Simulation summary

According to r2SCAN shifted to the HSE06 gap, LiCaCoH₆ in F4̄3m, cubic has an onset of direct absorption at 10 per μm of 6.32 eV, a direct absorption at 589 nm of 0.00 per μm and an efficiency of an ideal solar cell 0.5 μm thick by direct absorption of 0.0 %.

According to r2SCAN shifted to the HSE06 gap, HfP₂O₇ in Pa3̄, cubic has an onset of direct absorption at 10 per μm of 7.62 eV, a direct absorption at 589 nm of 0.00 per μm and an efficiency of an ideal solar cell 0.5 μm thick by direct absorption of 0.0 %.

At the r2SCAN shifted to the HSE06 gap level, Na2PbF4 in Fd-3m shows an onset of direct absorption at 10 per μm of 5.49 eV, a direct absorption at 589 nm of 0.00 per μm and an efficiency of an ideal solar cell 0.5 μm thick by direct absorption of 0.0 %.

At the r2SCAN+U+rVV10 shifted to the HSE06 gap level, TiVCl6 in P-31m shows an onset of direct absorption at 10 per μm of 1.51 eV and an efficiency of an ideal solar cell 0.5 μm thick by direct absorption of 21.2 %.

At the r2SCAN shifted to the HSE06 gap level, Rb₂LiAgF₆ in Fm3̄m, cubic shows an onset of direct absorption at 10 per μm of 3.03 eV, a direct absorption at 589 nm of 0.00 per μm and an efficiency of an ideal solar cell 0.5 μm thick by direct absorption of 5.2 %.

According to r2SCAN shifted to the HSE06 gap, Li₃GaN₂ in Ia3̄, cubic has an onset of direct absorption at 10 per μm of 4.40 eV, a direct absorption at 589 nm of 0.00 per μm and an efficiency of an ideal solar cell 0.5 μm thick by direct absorption of 0.3 %.

According to r2SCAN+rVV10 shifted to the HSE06 gap, antifluorite Rb₂Te in Fm3̄m, cubic has an onset of direct absorption at 10 per μm of 3.53 eV, a direct absorption at 589 nm of 0.00 per μm and an efficiency of an ideal solar cell 0.5 μm thick by direct absorption of 4.8 %.

At the r2SCAN shifted to the HSE06 gap level, Ca2N2At in C2/c shows an onset of direct absorption at 10 per μm of 1.46 eV and an efficiency of an ideal solar cell 0.5 μm thick by direct absorption of 24.0 %.